Computed values

a-SiO2 with a surface OH coverage of 4.1 per nm², bis(cyclopentadienyl)dihydridomolybdenum adsorbed on a full inhibitor layer of bis(dimethylamino)dimethylsilane (bound by SiMe2(NMe2)2 + H* → SiC4H12N* + C2H7N; 2.1 per nm²), cell footprint 1.45 nm²
functional: r2SCAN+rVV10
remark: not checked against measurements; one patch of a glass that a learned potential made; the slab has a lower form
non-dissociative adsorption energy (negative if bound): -0.79 eV